First-principles data

| Compound | Space group | Case | Theory | Remark | Result |
|---|---|---|---|---|---|
| cubic Laves phase HfV₂ | - | neutral vanadium-on-Hf antisite defect, 24 atoms/cell | PBEsol | - | mean density of states in a window of roughly ±0.4 eV centred on EF 1.881 states/eV per atom |
| Li2AgNbS4 | P-42m | - | PBE | - | average electronic part of the relative permittivity 3.702; n_avg (long-wavelength limit, mean over directions) 1.924; birefringence (ne − no) 0.299 |
| In₃Al₂P₃As₂ | R3m | - | PET-MAD-S 1.6 (machine-learned potential) | - | compression modulus 66 GPa |
| Ta2Nb2V2C5N | Pm | - | PET-OMat-S (machine-learned potential) | - | E_form -0.21 eV atom⁻¹ |
| HfNF | F4̄3m | (110) slab, film 16.3 angstroms in thickness | AM05 | doubtful: it includes the strain energy of another functional's geometry | surface energy σ 1.10 J m⁻² |
| YVO₄ | I4₁/amd | neutral Y vacancy defect, 36 atoms/cell | r²SCAN | - | total spin moment per cell 3.001 μ_B; maximum local spin moment 0.406 μ_B |
| BaPtSb | P6̄m2 | substitutional Bi impurity at the Sb site, substituted fraction x = 1/8 | rSCAN | doubtful | mean density of states in a window of roughly ±0.4 eV centred on EF 0.517 states/eV per atom |
| B1 YN | - | (001) slab, film 7.4 angstroms in thickness | WC | doubtful: it includes the strain energy of another functional's geometry | surface energy σ 1.24 J m⁻² |